Simulation summary

rev-vdW-DF2 predicts that Al(acac) adsorbed on Ru(10-15) (acac: acetylacetonate) has a shortest bond from adsorbate Al to surface Ru of 2.57 Å, a shortest bond from adsorbate C to surface Ru of 2.18 Å, a shortest bond from adsorbate O to surface Ru of 2.12 Å, a longest C-C bond length within the adsorbate of 1.50 Å, a longest Al-O bond length within the adsorbate of 1.92 Å and a longest C-O bond length within the adsorbate of 1.38 Å.

rev-vdW-DF2 gives AlH₂I surface species on a RuAl(100) slab with aluminum termination a shortest bond from adsorbate Al to surface Ru of 2.55 Å, a shortest bond from adsorbate Al to surface Al of 2.56 Å, a shortest bond from adsorbate H to surface Al of 1.81 Å, a Al-H bond length within the adsorbate of 1.72 Å and a Al-I bond length within the adsorbate of 2.56 Å.